Computed values

Q: What does G0W0+BSE give for rhombohedral CaBi₂TiO₆ (space group R3)?
A: The lowest direct exciton binding energy is 0.512 eV, the first bright exciton energy EX is 3.868 eV, the strong-absorption onset (α = 10 μm⁻¹) is 3.723 eV, the reflectance at 589 nm is 20.03 % and the refractive index at a wavelength of 589 nm is 2.620.

Q: What does HSE06+BSE give for tetragonal lutetium(III) phosphate (space group P4/nbm) (remark: doubtful)?
A: The lowest direct exciton binding energy is 1.515 eV, the first bright exciton energy EX is 5.395 eV and the real part of the complex refractive index at 589 nm with excitonic effects is 1.892.
In the lab, LuPO4 (I41/amd) shows a refractive index of 1.855 (at 589 nm, along c).

Task: estimate the HSE06+BSE result for C3ClN (space group P21/m) (at 1.5 GPa).
Answer: lowest direct exciton binding energy 2.301 eV

Q: What does G0W0+BSE give for orthorhombic C₂H₂N₂O (space group Pnma) (at a pressure of 3 GPa)?
A: The lowest direct exciton binding energy is 2.776 eV, the first bright exciton energy EX is 6.117 eV and the real part of the complex refractive index at 589 nm with excitonic effects is 1.669.

Task: estimate the HSE06+BSE result for zircon-type bismuth vanadium tetraoxide (ε_biax = +1.6% in the (100) plane, all other strains zero).
Answer: lowest direct exciton binding energy 0.724 eV, first bright exciton energy EX 3.481 eV and real part of the complex refractive index at 589 nm with excitonic effects 2.434
As measured, unstrained BiVO4 (phase not stated) has a refractive index of 2.45 (single crystal, at 670 nm, mean refractive index).

Q: What does HSE06+BSE give for monoclinic LuInCl₂Br₄ (space group C2) (remark: doubtful)?
A: The lowest direct exciton binding energy is 1.190 eV, the first bright exciton energy EX is 2.997 eV and the real part of the complex refractive index at 589 nm with excitonic effects is 2.035.

Q: What does HSE06+BSE give for trigonal Na₂TeF₆ (space group P312)?
A: The lowest direct exciton binding energy is 1.896 eV, the first bright exciton energy EX is 3.063 eV, the strong-absorption onset (α = 10 μm⁻¹) is 2.947 eV, the reflectance at 589 nm is 6.749 % and the refractive index at a wavelength of 589 nm is 1.702.

Q: What does HSE06+BSE give for rhombohedral Sc₂S₂Se (space group R-3m)?
A: The lowest direct exciton binding energy is 0.315 eV, the first bright exciton energy EX is 2.823 eV and the real part of the complex refractive index at 589 nm with excitonic effects is 3.156.

Task: estimate the HSE06+BSE result for monoclinic C₂H₆Hg (space group P2₁/c) (lattice parameters set to C₂H₆Zn values).
Answer: lowest direct exciton binding energy 1.083 eV, first bright exciton energy EX 4.355 eV and real part of the complex refractive index at 589 nm with excitonic effects 2.021

Q: What does HSE06+BSE give for CH7N7O4 (space group Pc) (+1.5% biaxial strain in the (001) plane)?
A: The lowest direct exciton binding energy is 3.256 eV.

Task: estimate the G0W0+BSE result for SbN9 (space group R-3) (at 2 GPa).
Answer: lowest direct exciton binding energy 0.967 eV, reflectance at 589 nm 11.60 % and refractive index at a wavelength of 589 nm 2.033

Q: What does HSE06+BSE give for rhombohedral C₃H₁₂AlN (space group R3m) (under biaxial strain of +1.2% in the (11-20) plane)?
A: The lowest direct exciton binding energy is 2.089 eV, the first bright exciton energy EX is 4.707 eV and the real part of the complex refractive index at 589 nm with excitonic effects is 1.702.

Q: What does HSE06+BSE give for cubic NaYbF₃ (space group Pm-3m)?
A: The lowest direct exciton binding energy is 1.416 eV, the first bright exciton energy EX is 5.691 eV, the strong-absorption onset (α = 10 μm⁻¹) is 5.523 eV, the reflectance at 589 nm is 3.735 % and the refractive index at a wavelength of 589 nm is 1.479.

Q: What does HSE06+BSE give for PbAg2C2O6 (space group P-3) (on the lattice of CaAg2C2O6)?
A: The lowest direct exciton binding energy is 0.725 eV, the first bright exciton energy EX is 3.541 eV and the real part of the complex refractive index at 589 nm with excitonic effects is 2.091.

Q: What does G0W0+BSE give for monoclinic C₈H₁₀N₂ (space group P2₁/c) (at a pressure of 4 GPa)?
A: The lowest direct exciton binding energy is 1.820 eV, the first bright exciton energy EX is 6.904 eV and the real part of the complex refractive index at 589 nm with excitonic effects is 1.718.

Q: What does HSE06+BSE give for hexagonal gadolinium(III) fluoride (space group P6₃/m) (remark: doubtful)?
A: The lowest direct exciton binding energy is 2.384 eV, the first bright exciton energy EX is 7.882 eV and the real part of the complex refractive index at 589 nm with excitonic effects is 1.520.
In experiments on GdF3 (Pnma), the refractive index is 1.567 (at 589 nm, least principal value).

Q: What does HSE06+BSE give for rhombohedral CH₆BF₄N₃ (space group R3m)?
A: The lowest direct exciton binding energy is 2.097 eV, the first bright exciton energy EX is 5.391 eV and the real part of the complex refractive index at 589 nm with excitonic effects is 1.544.

Q: What does HSE06+BSE give for r-BN (space group R3m) (at 3 GPa)?
A: The lowest direct exciton binding energy is 0.766 eV, the first bright exciton energy EX is 5.290 eV and the real part of the complex refractive index at 589 nm with excitonic effects is 2.240.
In experiments on BN (hBN, P63/mmc) at ambient pressure, the exciton binding energy is 149 meV (single crystal, optical absorption and cathodoluminescence). In experiments on BN (phase not stated) at ambient pressure, the refractive index is 2.1 (long-wavelength electronic limit).

Task: estimate the HSE06+BSE result for tetragonal Tl₂ZnF₄ (space group I4/mmm) (ε_biax = +2% in the (001) plane, all other strains zero).
Answer: lowest direct exciton binding energy 0.678 eV, strong-absorption onset (α = 10 μm⁻¹) 4.381 eV, reflectance at 589 nm 11.29 % and refractive index at a wavelength of 589 nm 2.012

Q: What does HSE06+BSE give for orthorhombic ordered Ge₀.₅Si₀.₅O₂ (space group Fdd2) (uniaxial strain ε = +1.5% along [001])?
A: The lowest direct exciton binding energy is 1.277 eV and the real part of the complex refractive index at 589 nm with excitonic effects is 1.619.

Task: estimate the G0W0+BSE result for orthorhombic xenon (space group Fmmm).
Answer: lowest direct exciton binding energy 1.747 eV, first bright exciton energy EX 7.785 eV and real part of the complex refractive index at 589 nm with excitonic effects 1.449
In the lab, Xe (solid, Fm-3m) shows an exciton binding energy of 1 eV (Frenkel exciton, gap minus lowest exciton energy) and a refractive index of 1.485 (at 589 nm, 80 K).

Task: estimate the G0W0+BSE result for monoclinic ordered LaTa₀.₅Nb₀.₅O₄ (space group P2) (+0.75% shear deformation between [100] and [010]) (remark: doubtful).
Answer: lowest direct exciton binding energy 0.940 eV and real part of the complex refractive index at 589 nm with excitonic effects 2.171

Q: What does HSE06+BSE give for SnSeO5 (space group C2/c)?
A: The lowest direct exciton binding energy is 0.679 eV, the reflectance at 589 nm is 10.02 % and the refractive index at a wavelength of 589 nm is 1.926.

Task: estimate the G0W0+BSE result for triclinic C₄H₁₂I₄N₂ (space group P-1) (at a pressure of 3 GPa).
Answer: lowest direct exciton binding energy 0.925 eV, first bright exciton energy EX 2.881 eV and real part of the complex refractive index at 589 nm with excitonic effects 2.337

Task: estimate the HSE06+BSE result for CaF2 (space group Fm-3m) (-0.5% uniaxial strain along [111]).
Answer: lowest direct exciton binding energy 1.323 eV, first bright exciton energy EX 8.281 eV and real part of the complex refractive index at 589 nm with excitonic effects 1.571
In the lab, unstrained CaF2 (Fm-3m) shows an exciton binding energy of 1 eV (single crystal, from exciton peak to conduction band bottom, spectra accuracy about 0.6 eV, X-ray emission/quantum yield spectra). In the lab, unstrained CaF2 (fluorspar, Fm-3m) shows a refractive index of 1.434 (at 589 nm).

Task: estimate the HSE06+BSE result for orthorhombic Ba₃Ti₂O₇ (space group Imm2) (under biaxial strain of -3% in the (010) plane).
Answer: lowest direct exciton binding energy 0.455 eV, first bright exciton energy EX 3.053 eV and real part of the complex refractive index at 589 nm with excitonic effects 2.366

Task: estimate the G0W0+BSE result for triclinic C₁₄H₁₄N₄O₄ (space group P-1) (at a pressure of 2 GPa).
Answer: lowest direct exciton binding energy 2.314 eV and first bright exciton energy EX 3.075 eV

Q: What does HSE06+BSE give for triclinic sulfurous anhydride (space group P1)?
A: The lowest direct exciton binding energy is 3.101 eV and the first bright exciton energy EX is 3.356 eV.

Q: What does G0W0+BSE give for rhombohedral Sr₃Sb₂O₈ (space group R-3m) (ε_biax = +2% in the (0001) plane, all other strains zero)?
A: The lowest direct exciton binding energy is 0.969 eV, the first bright exciton energy EX is 4.370 eV and the real part of the complex refractive index at 589 nm with excitonic effects is 1.848.

Q: What does HSE06+BSE give for orthorhombic tridymite (SiO2) (space group C2221)?
A: The lowest direct exciton binding energy is 1.335 eV and the real part of the complex refractive index at 589 nm with excitonic effects is 1.524.
When SiO2 (amorphous, fused quartz) is measured, the refractive index is 1.47 (approximate). When SiO2 (α-quartz, P3121) is measured, the exciton binding energy is 0.6 eV (single crystal, approximate, absorption edge minus first exciton peak).

Q: What does G0W0+BSE give for cubic ordered Zr₀.₇₅Ti₀.₂₅O₂ (space group P-43m) (at a pressure of 2.5 GPa)?
A: The lowest direct exciton binding energy is 0.575 eV, the first bright exciton energy EX is 4.870 eV and the real part of the complex refractive index at 589 nm with excitonic effects is 2.332.

Task: estimate the HSE06+BSE result for monoclinic strontium metatantalate (space group C2/m) (under biaxial strain of +1% in the (100) plane).
Answer: lowest direct exciton binding energy 1.104 eV, first bright exciton energy EX 5.062 eV and real part of the complex refractive index at 589 nm with excitonic effects 2.023